Computed values

When a C atom (in CH3; bonded to 3 H, and to 3 Rh of the surface) of reacted AlMe2(OiPr) (split into C4H10AlO (on Rh) and CH3 (on Rh)) on clean Rh(111) (adsorbed at an areal density of 1.01/nm²) is calculated with PBEsol ΔSCF on r2SCAN+rVV10 geometries (remark: not checked against measurements; other products may be lower), the core-level C 1s binding-energy shift (relative to C bonded to 3 H and Al in gaseous AlMe2(OiPr), after adding the adsorbate-free surface's work function) is -0.18 eV.
We ran HSE06 ΔSCF on r2SCAN+rVV10 geometries on a C atom (bonded to 3 H and Al) of intact adsorbed AlMe2(OiPr) on pristine monoclinic HfO2(-111) (adsorbed at an areal density of 0.76/nm²) (remark: not checked against measurements) and found that its core-level C 1s binding-energy shift (relative to C bonded to 3 H and Al in gaseous AlMe2(OiPr), 1.95 Å from its heavy neighbour) is -1.12 eV.